crystal	space group	functional	ΔE relative to P42/nmc [meV atom⁻¹]
ZrS2	Pa-3	GFN1-xTB (tight binding)	-36.83